lithium indium telluride in I-42d, using the LiGaTe2 cell parameters | PET-OMat-S (machine-learned potential) | Hill shear modulus: 10.07 GPa | E_VRH: 27.61 GPa | second-order elastic constant C11: 44.20 GPa | second-order elastic constant C12: 30.10 GPa | second-order elastic constant C13: 32.38 GPa | second-order elastic constant C33: 43.96 GPa
Sn3GeSi2N8 in Pm | MACE-MPA-0 (machine-learned potential) | Hill shear modulus: 48.54 GPa | E_VRH: 129.5 GPa | Poisson's ratio ν_H in the Hill approximation: 0.334 | empirical-model Hv: 7.330 GPa | polycrystalline longitudinal elastic wave velocity v_l: 6.195 km s⁻¹ | speed of sound (shear waves, polycrystal): 3.095 km s⁻¹
CdHg2Te3 in P3m1 | MACE-MPA-0 (machine-learned potential) | Hill shear modulus: 13.53 GPa | E_VRH: 36.04 GPa | second-order elastic constant C11: 58.98 GPa | second-order elastic constant C12: 27.18 GPa | second-order elastic constant C13: 22.26 GPa | second-order elastic constant C33: 61.33 GPa
SnSi2Ge3 in P3m1 | PET-OMat-S (machine-learned potential) | Hill shear modulus: 38.37 GPa | E_VRH: 94.56 GPa | second-order elastic constant C11: 110.0 GPa | second-order elastic constant C12: 35.29 GPa | second-order elastic constant C13: 25.35 GPa | second-order elastic constant C33: 138.5 GPa
CdZnGe4O10 in Amm2 | MACE-MPA-0 (machine-learned potential) | Hill shear modulus: 50.89 GPa | E_VRH: 135.8 GPa | Poisson's ratio ν_H in the Hill approximation: 0.334 | polycrystalline longitudinal elastic wave velocity v_l: 6.080 km s⁻¹ | speed of sound (shear waves, polycrystal): 3.036 km s⁻¹ | elastic Debye temperature θ_D: 445.3 K
MgLi2SiGe2 in R3m | PET-OMat-S (machine-learned potential) | Hill shear modulus: 23.18 GPa | E_VRH: 59.25 GPa | second-order elastic constant C11: 73.00 GPa | second-order elastic constant C12: 36.68 GPa | second-order elastic constant C13: 21.91 GPa | second-order elastic constant C33: 93.97 GPa
Au5V4 in I4/mmm | PET-MAD-S 1.6 (machine-learned potential) | Hill shear modulus: 24.82 GPa | E_VRH: 70.70 GPa | second-order elastic constant C11: 156.3 GPa | second-order elastic constant C12: 153.8 GPa | second-order elastic constant C13: 149.8 GPa | second-order elastic constant C33: 185.2 GPa
Ga4TeSe3 in P3m1 | PET-OMat-S+D3(BJ) (machine-learned potential) | Hill shear modulus: 18.57 GPa | E_VRH: 46.27 GPa | second-order elastic constant C11: 84.60 GPa | second-order elastic constant C12: 24.13 GPa | second-order elastic constant C13: 11.34 GPa | second-order elastic constant C33: 37.00 GPa
SnZrBa2O6 in P4/mmm | MACE-MPA-0 (machine-learned potential) | Hill shear modulus: 82.24 GPa | E_VRH: 206.5 GPa | Poisson's ratio ν_H in the Hill approximation: 0.255 | polycrystalline longitudinal elastic wave velocity v_l: 6.250 km s⁻¹ | speed of sound (shear waves, polycrystal): 3.583 km s⁻¹ | elastic Debye temperature θ_D: 480.0 K
PdPt2Ni2 in Imm2 | EAM (force field) | Hill shear modulus: 51.68 GPa | E_VRH: 143.2 GPa | Poisson's ratio ν_H in the Hill approximation: 0.386 | polycrystalline longitudinal elastic wave velocity v_l: 4.258 km s⁻¹ | speed of sound (shear waves, polycrystal): 1.836 km s⁻¹ | elastic Debye temperature θ_D: 260.7 K
ordered Na0.75Li0.25Br in P-43m | PW91 | Hill shear modulus: 1.49 GPa | E_VRH: 4.31 GPa | second-order elastic constant C11: 15.89 GPa | second-order elastic constant C12: 13.15 GPa | second-order elastic constant C44: 1.57 GPa
CoPd2Fe in P4/mmm | PET-OMat-S (machine-learned potential) | Hill shear modulus: 77.50 GPa | E_VRH: 198.9 GPa | second-order elastic constant C11: 212.4 GPa | second-order elastic constant C12: 131.1 GPa | second-order elastic constant C13: 117.2 GPa | second-order elastic constant C33: 220.1 GPa
AlGa2PAs2 in P3m1 | GFN1-xTB (tight binding) | Hill shear modulus: 29.87 GPa | E_VRH: 75.99 GPa | second-order elastic constant C11: 99.75 GPa | second-order elastic constant C12: 36.80 GPa | second-order elastic constant C13: 30.83 GPa | second-order elastic constant C33: 104.1 GPa
Si in Ia-3 | DFT-PBEsol (remark: doubtful) | Hill shear modulus: 66.51 GPa | E_VRH: 160.9 GPa | Poisson's ratio ν_H in the Hill approximation: 0.209 | empirical-model Hv: 10.04 GPa | polycrystalline longitudinal elastic wave velocity v_l: 8.360 km s⁻¹ | speed of sound (shear waves, polycrystal): 5.068 km s⁻¹ [experiment: Si (Fd-3m): shear modulus = 63.7 GPa (300 K, sqrt(C44(C11-C12)/2) from single-crystal constants), Young's modulus = 179 GPa, Poisson's ratio = 0.223 (isotropic aggregate from single-crystal data), longitudinal speed of sound = 8.47 km/s, transverse speed of sound = 5.39 km/s (single crystal); Si (cubic, Fd-3m): Knoop hardness = 1150 kgf/mm² (298 K)]
Ag6CdCl8 in Fm-3m | PET-OMat-S (machine-learned potential) | Hill shear modulus: 5.90 GPa | E_VRH: 16.75 GPa | second-order elastic constant C11: 42.05 GPa | second-order elastic constant C12: 31.56 GPa | second-order elastic constant C13: 29.73 GPa | second-order elastic constant C33: 43.99 GPa
barium disulfide in C2/c | DFT-PBEsol | Hill shear modulus: 13.59 GPa | E_VRH: 36.65 GPa | Poisson's ratio ν_H in the Hill approximation: 0.348 | polycrystalline longitudinal elastic wave velocity v_l: 3.845 km s⁻¹ | speed of sound (shear waves, polycrystal): 1.855 km s⁻¹ | elastic Debye temperature θ_D: 203.9 K
Al6VY in Cmmm, Amm2 chemical order, 80% hetero-pairs | PET-OMAD-S (machine-learned potential) | Hill shear modulus: 62.83 GPa | E_VRH: 154.1 GPa | highest Γ-point phonon frequency of the simulation cell: 367.5 cm^-1 | total energy with respect to the I4mm-ordered phase: 27.84 meV per atom | Poisson's ratio ν_H in the Hill approximation: 0.227 | polycrystalline longitudinal elastic wave velocity v_l: 6.875 km s⁻¹
TiSn3S6Se2 in Cm | PET-MAD-S 1.6+D3(BJ) (machine-learned potential) | Hill shear modulus: 27.90 GPa | E_VRH: 69.90 GPa
TiWTa2Si4 in Pmm2 | PET-OMAD-S (machine-learned potential) | Hill shear modulus: 53.13 GPa | E_VRH: 145.2 GPa | Poisson's ratio ν_H in the Hill approximation: 0.367 | polycrystalline longitudinal elastic wave velocity v_l: 5.090 km s⁻¹ | speed of sound (shear waves, polycrystal): 2.335 km s⁻¹ | elastic Debye temperature θ_D: 317.4 K
ordered Hf0.5Zr0.25Ti0.25N in P2/m | PET-OMAD-S (machine-learned potential) | Hill shear modulus: 146.6 GPa | E_VRH: 364.6 GPa | Poisson's ratio ν_H in the Hill approximation: 0.244 | polycrystalline longitudinal elastic wave velocity v_l: 6.447 km s⁻¹ | speed of sound (shear waves, polycrystal): 3.754 km s⁻¹ | elastic Debye temperature θ_D: 557.2 K
hexagonal diamond Sn in P63/mmc | GFN1-xTB (tight binding) | Hill shear modulus: 20.73 GPa | E_VRH: 55.54 GPa | second-order elastic constant C11: 88.04 GPa | second-order elastic constant C12: 46.34 GPa | second-order elastic constant C13: 39.33 GPa | second-order elastic constant C33: 94.27 GPa [experiment: Sn (I41/amd): Young's modulus = 44.3 GPa (298 K, commercially pure); Sn (tetragonal, I41/amd): shear modulus = 18.4 GPa]
ordered Cs0.5Na0.5NbO3 in P4/mmm | MACE-MPA-0 (machine-learned potential) | Hill shear modulus: 94.34 GPa | E_VRH: 236.8 GPa | second-order elastic constant C11: 290.3 GPa | second-order elastic constant C12: 114.2 GPa | second-order elastic constant C13: 78.49 GPa | second-order elastic constant C33: 326.0 GPa
ordered Ga0.5Al0.5P0.5Sb0.5 in Pmm2 | MACE-MPA-0 (machine-learned potential) | Hill shear modulus: 33.34 GPa | E_VRH: 85.56 GPa
magnesium tin nitride in P3m1 | PET-OMat-S+D3(BJ) (machine-learned potential) | Hill shear modulus: 59.92 GPa | E_VRH: 154.0 GPa | second-order elastic constant C11: 219.9 GPa | second-order elastic constant C12: 90.90 GPa | second-order elastic constant C13: 65.10 GPa | second-order elastic constant C33: 198.8 GPa